Computed values

crystal	symmetry	theory	remark	result
R-3m RbLuS2 (0001)/R-3c Al2O3 (0001)	-	r²SCAN+rVV10	-	separation work 0.525 J m⁻²; shortest film–substrate distance 2.51 Å; interface dipole potential -2.72 eV
P63/mmc Ti2AlN(0001) on Fm-3m BaO(100)	-	r²SCAN+rVV10	-	shortest film–substrate distance 2.01 Å; interface dipole potential 2.95 eV
P-4m2 Ga2AsP(100) [zincblende (110)] on R3m BaTiO3(11-20)	-	r²SCAN+rVV10 with HSE06 band edges	-	VBM of Ga2AsP relative to BaTiO3 3.54 eV; CBM of Ga2AsP relative to BaTiO3 1.63 eV
HfK2O3	Pnma	r²SCAN	-	cell volume per atom 17.6 Å³ per atom
Pnma Sb2S3 (100)/Pnma Bi2S3 (100)	-	r²SCAN+rVV10	-	separation work 0.517 J m⁻²; shortest film–substrate distance 3.26 Å; interface dipole potential 0.00176 eV
Fm-3m Co2MnSi(111) on R-3m Bi2GeTe4(0001)	-	r²SCAN+rVV10 with HSE06 band edges	this method failed a lab check: a barrier's change between two metals on one substrate	hole barrier height 0.531 eV
I4/mmm SrGa4 (101)/P63/mmc MoS2 (0001)	-	r²SCAN+rVV10	-	shortest film–substrate distance 2.96 Å; interface dipole potential -2.22 eV
ordered MgTe0.75Se0.25	P-4m2	HSE	-	HSE06 conduction-band complexity factor 0.9; effective mass m* of electrons along the axis of smallest mass from the HSE06 hybrid functional 0.23 m0; maximum eigenvalue of the electron effective mass tensor at the HSE06 level 0.24 m0; minimum same-k energy spacing from the lowest conduction band to the next near the conduction band minimum in HSE06 0.65 eV; assured HSE06 conduction-band complexity factor 0.9; assured conduction-band density of states effective mass at the HSE06 level 0.22 m0